Calculated properties

| crystal | symmetry | theory | V/N [A^3/atom] |
|---|---|---|---|
| orthorhombic PrTiN2 | Pmmn | DFT-r2SCAN | 13.7 |